{"formula": "ordered Ge0.5Si0.5O2", "sg": "P21/c", "case": "[100] axis strained uniaxially by -0.5%", "xc": "GGA-PBE", "mean atomic volume [Å^3/atom]": 8.8}